Calculated properties

Task: estimate the r2SCAN meta-GGA result for Cu substituting for Si at the Σ11 (113)[1-10] symmetric tilt grain boundary in fluorite NiSi2 (substituting on the most compressed Si site, one solute atom per 0.72 nm²) (remark: not checked against measurements).
Answer: impurity segregation energy with respect to a substitutional lattice site in bulk NiSi2 (negative if bound) 0.53 eV